Al7BN8 (Cm), point defect Sn_Al, Wyckoff site 4b, x = 0.34, y = 0.24, z = 0.17
functional: r²SCAN with HSE06 band edges
ZPL for capture of a valence-band hole (initial charge state 0): 3.88 eV
lattice relaxation energy for hole capture by the 0 charge state: 1.28 eV
avg. phonon energy (h⁺ capture at q = 0): 71 meV
lower bound on the HR factor for hole capture at charge 0: 18.0
ΔEb (classical, nonradiative hole capture, q = 0): 1.32 eV
vertical emission energy for radiative hole capture by the 0 state: 2.60 eV

TiV7O12 (P1)
functional: r²SCAN+U
calculated E_gap: 0.50 eV